## Te₃SeO₈ (P1̄), (001) slab
HSE06, as a correction to r2SCAN+rVV10 results
ionisation energy by HSE06: 6.69 eV
electron affinity by HSE06 at the most stable face: 2.67 eV

## Ti₂ReIn (P4/mmm), (110) slab, slab: large
RPBE results
adsorption energy of H by RPBE: -0.99 eV

## Ca6HfO8 (Fm-3m), start: r²SCAN
G0W0 from r2SCAN results
least direct gap by G0W0 from r2SCAN: 6.99 eV
excess of the least direct gap over the band gap by G0W0 from r2SCAN: 0.00 eV

## YNiAl₂ (Cmcm), (170) slab, no spin
r²SCAN results
surface energy: 1.55 J/m²

## Hf₂Ti₃Ge₄ (P2₁/c), (102) slab
r²SCAN results
adsorption energy of whole H2O in r2SCAN: -1.08 eV

## Mg₈Cd₁₅SnS₂₄ (P1), no spin
r2SCANh results
density: 3.89 g/cm³

## RbIrAs (P4/nmm)
optB86b-vdW results
density: 6.57 g/cm³
energy above competing phases: 17 meV/atom
states at Fermi level: 0.56 per eV per atom

## CaMnP2O7 (P-1)
r2SCAN+U results
net moment: 0.00 μB per atom

## Y₃Sc₂Zr₃N₈ (R3̄m)
r²SCAN results
energy of formation: -2.02 eV per atom

## P₄O₈ (C2/c)
r2SCAN+rVV10 results
shear modulus: 11 GPa
Young's modulus: 27 GPa

## AuGeTe (Pmn21)
r2SCAN+D4 results
volume: 25.9 Å³ per atom

## Zn₂SiO₄-II, (110) slab
r²SCAN results
remark: about 1.9 eV less on a face of like energy
semilocal electron affinity: 5.26 eV
semilocal ionisation energy: 8.67 eV

## Sr₂CuAl₇ (P4mm)
r2SCAN+rVV10 results
energy of formation: -0.29 eV per atom

## Mg₂CdSe₃ (Cc)
r2SCAN+rVV10 results
density: 4.12 g/cm³
energy above competing phases: 14 meV/atom
cohesive energy: 3.38 eV/atom

## TmAlS₃ (Ama2)
HSE06+D3 results
remark: 4f levels left out
calculated band gap: 3.22 eV

## U₂CoAl₄Ge₂ (I4/mmm)
r²SCAN results
volume: 18.8 Å³ per atom

## Li2ZnSiS4 (Pc)
HSE results
calculated band gap: 4.68 eV
experiment: Li2ZnSiS4 (orthorhombic): band gap = 3.9 eV

## Fe2Co5Be (Pbam)
r²SCAN results
largest atomic moment: 2.90 μB
magnetisation: 1.90 T
size of the spin polarisation at Fermi level: 55 %
lead of parallel spins over the best other order: 140 meV per magnetic atom

## RbGeIO₆ (P312)
r²SCAN results
bulk modulus: 62 GPa

## LuCu₂Ga (P6₃/mmc)
r²SCAN results
density: 9.52 g/cm³
energy above competing phases: 36 meV/atom
cohesive energy: 4.12 eV/atom
states at Fermi level: 0.49 per eV per atom

## Ru2Ir2PtB5 (Imm2), (101) surface
RPBE results
remark: on the Pt side of (101), next to B and Ru
barrier to splitting gaseous N2 in RPBE: 2.43 eV

## In₂AlSb₃ (I4̄m2)
r2SCAN+rVV10 results
elongation of the equilibrium shape: 1
flatness of the equilibrium shape: 1.009
mean surface energy of the equilibrium shape: 0.62 J/m²
formation energy of a 5 nm particle: -0.042 eV per atom
sphericity of the equilibrium shape: 0.92

## CuIn₂PSe₂ (I4̄m2)
HSE results
calculated band gap: 0.81 eV

## Zr₆O₂N (Pnnm), neutral nitrogen-site vacancy (V_N)
r²SCAN results
change of the net moment by a vacancy: 0.00 μB

## N₂S₄O₂ (P1̄)
r2SCAN+rVV10 results
density: 2.16 g/cm³
energy above competing phases: 298 meV/atom
cohesive energy: 3.56 eV/atom

## Hf₃GaC₂ (P6₃/mmc), single copper impurity atom
r²SCAN results
heat of solution of Cu: 0.86 eV
heat of solution of Cu at saturation: 0.98 eV
change of volume by one atom of Cu: -1.3 Å³
excess of the heat at saturation over that from the element: 0.12 eV

## TaNb₆Au (Pm3̄)
r²SCAN results
mean energy of a set of vacancies: 2.94 eV

## Li₂ZnSnS₄ (I4̄)
DD-r2SCANH with spin-orbit coupling results
excess of the least direct gap over the band gap by DD-r2SCANH: 0.00 eV

## Ti₃Ni₇ (C2/m), hydrogen interstitial (Hᵢ)
OFR2 results
remark: in a cell of 20 atoms
binding energy of one added H atom: 0.02 eV
volume that one added H atom takes up: 2.3 Å³

## Ba₂HfO₄ (Pbam)
DD-r2SCANH with spin-orbit coupling results
calculated band gap: 5.41 eV

## Zn₄Si₂O₇(OH)₂·H₂O (Imm2)
DD-r2SCANH with spin-orbit coupling results
excess of the least direct gap over the band gap by DD-r2SCANH: 0.25 eV

## MnCo₆Al₅ (Cmmm), (010) slab
r²SCAN results
adsorption energy of C by r2SCAN: 2.181 eV
adsorption energy of CH3 by r2SCAN: 0.45 eV
adsorption energy of C less that of CH3 by r2SCAN: 1.73 eV